Calculated properties

formula  space group  system  theory  remark  result
GaN(0001), with three Cl for every four top Ga atoms  -  one impact of a neutral 35 eV Ar atom, incident along the normal, aimed at a point 0.1 Å from the middle of the widest gap between the top atoms, on a line that passes 0.89 Å from Ga 0.1 Å below the top and 0.96 Å from N 0.7 Å below the top, slab at 0 K  RPBE on r2SCAN geometries  not checked against measurements; a longer run might end differently; one trajectory, not a mean; too near zero to tell its sign  post-impact energy of the relaxed slab and all species leaving it, kinetic energy excluded, with respect to the original slab and the isolated projectile 0.01 eV
hydroxylated monoclinic HfO2(-111), with 2.3 terminal OH and 2.3 bridging OH per nm²  -  reaction OH* + HCOOH → O2CH* + H2O (surface group's replacement), 1.31 nm² cell  HSE06-D3(BJ)//r2SCAN+rVV10  -  calculated thin-slab E_g including surface states prior to reaction 5.93 eV; pre-reaction HOMO level of the slab relative to E_vac -7.75 eV; E_LUMO of the slab vs. vacuum (before the step) -1.82 eV; calculated band gap of the thin slab after the reaction step (surface states included, any gas-phase product removed) 5.86 eV; E_HOMO (slab, vs. vacuum, after reaction, any gas product removed) -7.46 eV; slab LUMO energy relative to vacuum after the reaction step (any gaseous product removed) -1.60 eV
rutile SnO2  P42/mnm  complex of tin-site niobium and tin-site aluminum, q = +1, S = 1/2, approximate Cs symmetry  HSE06  -  sum of Al atomic spin populations -0.01 electrons; sum of Nb atomic spin populations 0.00 electrons; sum of O atomic spin populations 1.02 electrons; sum of Sn atomic spin populations -0.01 electrons
6-atom bismuth nucleus on the clean MgO(100) surface  -  no reaction with the surface  r2SCAN+rVV10  this method missed its lab check; the flat form isn't level  energy of the non-flat (heaped or upright) geometry referenced to the flat-lying geometry -1.56 eV